First-principles data

Within DFT-PBE, the (001) surface of N5Sc4Y in I4/m (9.1 Å slab) is found to have an ionization energy of 3.35 eV.